Q: What does r2SCAN give for TiW2B4 (Immm, #71) (face: (0 1 1), rich: B)?
A: The surface formation energy of the most stable termination of the (011) facet at the upper limit of the boron chemical potential is 3.10 J/m^2 and the Φ of the (011) surface (lowest-energy termination, B-rich limit) is 5.59 eV.